First-principles data

a single Sb adatom at a triangular-microfacet step edge (B step) on the (111) face of Pd was studied in transition-state theory on RPBE with PBEsol's prefactor (remark: the same calculation in r2SCAN+rVV10 missed its lab check on barriers; the slab's magnetism may be an artefact), where its rate per path of descending the step by a hop (25 °C) equals 0.61 s⁻¹, its rate per path of descending the step by a hop (100 °C) equals 200 s⁻¹, its rate per path of descending the step by a hop (250 °C) equals 150000 s⁻¹ and its rate per path of descending the step by a hop (400 °C) equals 5.9e+06 s⁻¹.